| Compound | Symmetry | Method | Average DOS within approximately ±0.2 eV of the Fermi level [states/eV per atom] | Mean carrier speed at the Fermi energy [10⁵ m/s] | Spin polarisation in the vicinity of the Fermi level [%] | Largest atomic spin magnetic moment [μB] |
|---|---|---|---|---|---|---|
| Fe2Al | P-3m1 | WC | 0.574 | 4.464 | -16.89 | 2.205 |